First-principles data

The (100) surface of PbSnO3 (space group C2/m) (18.8 Å film) was studied in revTPSS, where its spectral absorptance of the suspended film at a wavelength of 589 nm equals 0.017 % and its spectral absorptance of the suspended film at a wavelength of 193 nm equals 23.69 %.
Au substituting for Si in Co2Si (space group Pnma) (1 in 8) was studied in HISS, where its density of states within about 0.4 eV of the Fermi energy equals 0.172 states/eV per atom, its near-EF spin polarization equals 17.34 %, its total magnetic moment per cell equals 22.88 μB and its maximum spin magnetic moment on a single atom equals 1.878 μB.
Within PBEsol+DMFT, Br incorporated on the Cl sublattice (Br_Cl) (2-fold site) in potassium manganese trichloride (space group I4/mcm) (on 1 of 24 sublattice sites) is found to have a largest lasting magnetic moment of any d shell in the paramagnetic regime of 4.865 μB and a largest instantaneous d-shell magnetic moment of 4.878 μB.
Within PBEsol, Pt4NiAl2Co3 (space group Amm2) (remark: doubtful: the cell and its end members may not have kept one structure) is found to have an energy of mixing ΔE_mix (reference states: Pt4NiAl5 and Pt4NiCo5, both in space group Cmmm) of -49.47 meV/atom.
Within r²SCAN+D3(BJ), Cs2MoOCl5 (space group I4mm) is found to have an orientationally averaged effective hole mass (harmonic average) of 3.243 mₑ and a maximum spin magnetic moment on a single atom of 0.467 μB.
Within TM, Li4SnPbS4Se2 (space group Cm) (remark: doubtful: it includes the strain energy of another functional's geometry) is found to have an energy of mixing ΔE_mix (reference states: Li2SnS2Se and Li2PbS2Se, both in space group Cmc21) of -0.910 meV/atom.
The (100) face of TiWO3 (space group C2/m) (5.2 Å thin film) was studied in SCAN+rVV10 (remark: doubtful: it includes the strain energy of another functional's geometry), where its specific surface energy equals 1.52 J m-2.
Within HSE06, ordered CdSiAs0.5P1.5 (space group C2) is found to have an effective mass of electrons of 0.33 mₑ.
Cd substituting for Pt (next to 3 Pt and 3 Te) in Pt2Te3 (space group R-3m) (1 in 16) was studied in HSE06+D3(BJ), where its density of states within about 0.4 eV of the Fermi energy equals 0.235 states/eV per atom.
Within r²SCAN, the (10-10) face of Co7Ni2 (space group P-31m) (11.0 Å thin film) is found to have a density of states within about 0.2 eV of the Fermi energy of 0.934 states/eV per atom, a near-EF spin polarization of -69.25 % and a maximum spin magnetic moment on a single atom of 2.072 μB.
Within HSE06, the (110) face of KBaHgSb (space group F-43m) (11.6 Å thin film) is found to have an ionisation energy of 3.16 eV.
A neutral vacant Pd site (Va_Pd) (site 2 of 4) in Y3Pd8Cu (space group Cm) (calculated in a cell of 36 atoms) was studied in optB88-vdW, where its density of states within about 0.4 eV of the Fermi energy equals 0.475 states/eV per atom.
The (101) surface of InTe (space group I4/mcm) (5.4 Å film) was studied in WC (remark: doubtful: it includes the strain energy of another functional's geometry), where its specific surface energy equals 0.25 J m-2.
Within r²SCAN+SOC, Zr incorporated on the Ca sublattice (Zr_Ca) in CaYS2 (space group P63/mmc) (on 1 of 8 sublattice sites) (remark: doubtful: the average over energy may be far from the value at the Fermi level itself, and can even change the other way) is found to have a density of states within about 0.4 eV of the Fermi energy of 0.351 states/eV per atom.
The (100) face of Zn2In3 (space group P4/mbm) (7.2 Å thin film) was studied in vdW-DF3-opt2, where its density of states within about 0.2 eV of the Fermi energy equals 0.357 states/eV per atom.
Within rVV10, a neutral vacant Cl site (Va_Cl) in CaInClBr2 (space group Cmcm) (30-atom supercell, elemental reference states) is found to have a formation energy E_f of 4.21 eV.
The (110) face of Zr4AgZn (space group P4/mmm) (6.9 Å thin film) was studied in PBEsol, where its density of states within about 0.2 eV of the Fermi energy equals 1.357 states/eV per atom.
Within r²SCAN, the (101) face of Ti3CoPd2 (space group P4/mmm) (10.8 Å thin film) (remark: doubtful) is found to have a magnetization M of 0.17 μB/atom.
Within PBEsol, Ta incorporated on the Ti sublattice (Ta_Ti) (site 1 of 4) in Ti5Mo3 (space group Pmm2) (on 1 of 20 sublattice sites) is found to have a density of states within about 0.4 eV of the Fermi energy of 1.402 states/eV per atom.
Within r²SCAN, the (110) face of RuCoCu2 (space group P4/mmm) (8.8 Å thin film) is found to have a density of states within about 0.2 eV of the Fermi energy of 0.677 states/eV per atom, a near-EF spin polarization of -14.45 % and a maximum spin magnetic moment on a single atom of 2.074 μB.
A neutral He interstitial in cotunnite-type CaH2 (space group Pnma) (24-atom cell) was studied in r²SCAN, where its calculated widest gap in the density of states around EF equals 3.483 eV and its calculated HOMO-LUMO gap equals 3.483 eV.
Ni2PO5 (space group Fddd) was studied in PBEsol+DMFT, where its largest lasting magnetic moment of any d shell in the paramagnetic regime equals 1.469 μB and its largest instantaneous d-shell magnetic moment equals 1.677 μB.
The (11-20) face of CaAu2AgZn2 (space group P-3m1) (8.9 Å thin film) was studied in PBEsol, where its workfunction equals 4.03 eV.
The (11-20) face of cadmium(II) sulfide (space group R3m) (4.1 Å thin film) was studied in r²SCAN+D3(BJ), where its specific surface energy equals 0.50 J m-2.